{"formula": "LaRuH5", "sg": "P2_1/m", "xc": "DFT (r2SCAN)", "Ru NQCC (absolute value) [MHz]": 98.6, "maximum ruthenium nuclear quadrupole resonance (NQR) frequency [MHz]": 28.8}
{"formula": "Na2CaHfSe4", "sg": "P2/m", "xc": "DFT (r2SCAN)", "Hf NQCC (absolute value) [MHz]": 1276, "maximum hafnium nuclear quadrupole resonance (NQR) frequency [MHz]": 273}
{"formula": "CsRb2AlBi2", "sg": "Ibam", "xc": "r2SCAN+rVV10", "Rb NQCC (absolute value) [MHz]": 17.3, "maximum rubidium nuclear quadrupole resonance (NQR) frequency [MHz]": 9.17, "EFG tensor eigenvalue V_zz for Al [×10²¹ V/m²]": 0.159, "EFG asymmetry parameter η at the Al site": 0.20, "Al NQCC (absolute value) [MHz]": 0.565, "maximum aluminum nuclear quadrupole resonance (NQR) frequency [MHz]": 0.168}
{"formula": "MgAg2Zn", "sg": "I-4m2", "xc": "DFT (r2SCAN)", "Zn NQCC (absolute value) [MHz]": 0.985, "maximum zinc nuclear quadrupole resonance (NQR) frequency [MHz]": 0.296}
{"formula": "C20H17GeN", "sg": "P-1", "xc": "r2SCAN+rVV10", "Ge NQCC (absolute value) [MHz]": 37.5, "maximum germanium nuclear quadrupole resonance (NQR) frequency [MHz]": 6.25}
{"formula": "C2H2N8O3Pb", "sg": "C2/c", "xc": "r2SCAN+rVV10", "H NQCC (absolute value) [MHz]": 0.251, "maximum hydrogen nuclear quadrupole resonance (NQR) frequency [MHz]": 0.197}
{"formula": "LaNi9Ge4", "sg": "I4/mcm", "xc": "DFT (r2SCAN)", "Ge NQCC (absolute value) [MHz]": 22.4, "maximum germanium nuclear quadrupole resonance (NQR) frequency [MHz]": 3.71}
{"formula": "LaNiAgSi2", "sg": "P4/nmm", "xc": "DFT (r2SCAN)", "Ni NQCC (absolute value) [MHz]": 4.77, "maximum nickel nuclear quadrupole resonance (NQR) frequency [MHz]": 2.39, "EFG tensor eigenvalue V_zz for Ag [×10²¹ V/m²]": -4.29, "EFG asymmetry parameter η at the Ag site": 0.00}